DFT results

Within vdW-DF-cx, a (110)-oriented surface of cubic TiPdNiGa (space group F-43m, cubic) (4.2-Å-thick slab) (remark: doubtful: it includes the strain energy of another functional's geometry) is found to have a surface energy of 1.84 J m⁻².

Within HSEsol, a (110)-oriented surface of tetragonal Ti₈Ta (space group I4/mmm, tetragonal) (18.4-Å-thick slab) (remark: doubtful: it includes the strain energy of another functional's geometry) is found to have a surface energy of 1.93 J m⁻².